[r2SCAN ΔSCF on r2SCAN+rVV10 geometries] α-cristobalite SiO2 (101) with silanol number αOH = 4.9 nm⁻² (single silanols), C atom (in a molecule with no bond to the surface; bonded to 3 H and C; one of 3 alike) of intact adsorbed (2,4-dimethylpentadienyl)(ethylcyclopentadienyl)ruthenium, coverage 0.61 × 10¹⁴ cm⁻² (remark: its lab check passed, but had no case like this): core-level C 1s binding energy (from the vacuum level of the adsorbate-free surface, calibrated to one measured line) = 290.20 eV
[RPBE ΔSCF on r2SCAN+rVV10 geometries] bare Ru(0001), C atom (in C2H6Si; bonded to 3 H and Si, and to Ru of the surface) of the adsorbed product of the step SiMe3* → SiMe2* + Me* (earlier: SiMe3(NMe2) dissociates at its bond to NMe2), coverage 0.99 per nm² (remark: its lab check passed, but had no case like this; the product may have lower forms): core-level C 1s binding energy (from the Fermi level, calibrated to one measured line) = 283.70 eV
[RPBE//rev-vdW-DF2] Co(0001) bearing an EtCp adlayer, surface cell area 1.33 nm² (remark: not checked against measurements; at best metastable in rev-vdW-DF2; a forced packing, past saturation): mean formation energy per adsorbate (4.5 per nm², against CH4(g) and H2(g)) = 9.55 eV
[r2SCAN meta-GGA] InGaZnO4 (amorphous, low density, 5.24 g/cm³), H atom (neighbours Ga at 1.60 Å (which has 3 O), Zn at 1.90 Å (4 O); nearest O at 2.56 and 2.68 Å) at an O vacancy holding one H (charge +1; as H on metal; the missing O was bonded to 2 In, 1 Ga and 1 Zn; nearest metals Ga at 1.8 Å, Zn at 2.0 Å, In at 2.5 Å, In at 3.1 Å and In at 3.7 Å) (remark: such values missed their lab check, which had only other elements; a learned potential made the glass): quadrupole coupling C_Q of ²H = 0.082 MHz, field-gradient asymmetry η = 0.03
[r2SCAN+rVV10] Ti(OMe)4 adsorbed on bare Mo(110), associative (non-dissociative) adsorption at 0.89 nm⁻²: deformation energy of the surface = 0.43 eV, deformation energy of the adsorbate = 2.96 eV, interaction energy of the deformed adsorbate and surface = -6.81 eV, nonlocal dispersion term of the adsorption energy = -0.97 eV
[HSE06 ΔSCF on r2SCAN+rVV10 geometries] bare monoclinic-phase HfO2 (-111) substrate, surface Hf atom (bonded to 6 O, and to N of the adsorbate; 1.2 Å below the adsorbate-free surface's top heavy atom) beside reacted SiMe3(NHSiMe3) (split into C3H9Si (on O) and C3H10NSi (on Hf)), coverage 0.76 × 10¹⁴ cm⁻² (remark: its lab check passed, but had no case like this; other products may be lower; less sure for a transition metal in a compound): core-level Hf 4f7/2 binding-energy shift (relative to the substrate's own line) = -0.33 eV
[transition-state theory on r2SCAN+rVV10] otherwise clean 2×1-reconstructed Si(001) under an in-plane strain of −3.0%, reaction BH2* → BH* + H* (decomposition of an adsorbed fragment; the group's H moves to a surface Si atom that is three or more bonds from its site, and its B atom bonds to a surface Si atom that is two bonds from its site) at the two atoms of one dimer (Si-BH2 and Si-H), 2.22 nm² surface cell (remark: this method missed its lab check on barriers; a state with two lone dangling bonds may have a lower, spin-polarized form; the surface rearranged as it relaxed): log10 of the rate constant of crossing the barrier in s⁻¹ (400 °C) = 0.6, log10 of the rate constant of crossing the barrier in s⁻¹ (600 °C) = 3.6, log10 of the rate constant of crossing the barrier in s⁻¹ (800 °C) = 5.5, log10 of the rate constant of crossing the barrier in s⁻¹ (1000 °C) = 6.8
[ωB97M-V//ωB97X-D3(BJ)] H loss from gas-phase SbH2(SiH3)⁺ to give rearranged SbH(SiH3)⁺ (remark: not checked against measurements): dissociation energy at 0 K = 2.32 eV